Simulation summary

LAK on r²SCAN geometries predicts that an In atom (bonded to 5 O; 3.65 Å from the defect) at an O vacancy holding one H (charge -1; as H on metal; the missing O was bonded to 2 In and 2 Zn; nearest metals Zn at 2.1 Å, In at 2.2 Å, In at 2.3 Å, Zn at 2.3 Å and Ga at 3.4 Å) in low-density a-InGaZnO4 (ρ = 5.24 g/cm³) (remark: such values missed their lab check, which had only other elements; a learned potential made the glass; it may ionize in a larger cell; metals trap two of the electrons, and in HSE06 such forms are almost never as stable as charge +1; the sign means little, as η is near 1) has a quadrupole coupling C_Q of ¹¹⁵In of 186 MHz.
transition-state theory on ωB97M-V//r²SCAN+rVV10 predicts that the reaction OH* + aniline → NHPh* + H2O on low-cristobalite SiO2(101) carrying 4.9 single (non-geminal) silanols per nm² (1.63 nm² cell, gas at 10 Pa) (remark: not checked against measurements) has a Arrhenius activation energy of desorption of the gaseous product (250 °C) of 0.44 eV and a log10 of the rate constant of desorption of the gaseous product in s⁻¹ (250 °C) of 11.9.